DFT results

Mn grain-boundary diffusion in fcc Cu along the Σ5 (210)[001] symmetric tilt boundary
functional: PBEsol
remark: the same calculation in r2SCAN missed its lab check
segregation energy from its most stable site in bulk Cu (negative if bound): -0.17 eV